Simulation summary

VASP (PBEsol with hybrid band edges) predicts that 10^19.95 cm⁻³ Ga-doped germanium grown at a temperature of 600 °C (remark: an upper limit) has a log₁₀ of the charge carried by compensating defects in e per cm³ of 12. Our DFT code (r2SCAN) gives WS₂ (dopant: Nb, doping density: 10^20.3/cm³, growth: 1100 °C at anion share 0.87) (remark: an upper limit) a log₁₀ of the charge carried by compensating defects in e per cm³ of 12.